Simulation summary

[r²SCAN+U+rVV10] K2MnCrCl6 (I4/m): cell volume per atom = 24.3 Å3/atom
[r²SCAN shifted to the HSE06 gap + SOC] barium actinium neptunium nitride BaAcNpN4 (#107): theoretical absorption onset relative to the band gap = 0.13 eV, E_onset (direct absorption, α = 10/μm) = 1.72 eV, 589 nm absorption coefficient due to k-conserving transitions = 13 per μm, ideal solar cell efficiency η (thickness L = 0.5 μm, direct absorption) = 28.1 %
[DFT (r2SCAN)] P2 S1 Sc6 Se3 (#12): interband ε_2 averaged over 800–2500 nm = 8.6
[DFT (r2SCAN)] Cu1 S1 Se1 Zn1 (#160): electronic density of states at the Fermi level N(E_F) = 0.54 per eV per atom
[DFT (r2SCAN)] VRh3Ga2 intermetallic (#123): ⟨q_Bader⟩(V) = 1.15 e, ⟨q_Bader⟩(Rh) = -0.81 e, ⟨q_Bader⟩(Ga) = 0.63 e
[r²SCAN+rVV10] Ba2 Ca2 O1 P2 (#139): effective mass of electrons = 0.28 m₀
[DFT (r2SCAN)] yttrium copper selenide Y3CuSe2 (#12): ε″ (interband, 3 eV) = 5.4, ε″ (interband, 5 eV) = 5.7
[DFT (r2SCAN)] Fe3Ni3Pt2 (Pmmm): resistivity × MFP, worst axis = 14.0 ×10⁻¹⁶ Ω m², transport spin polarization = 64 %